First-principles data

CuSr2O4 (space group No. 139) | DFT (LDA) | formation energy: -2.4 eV/atom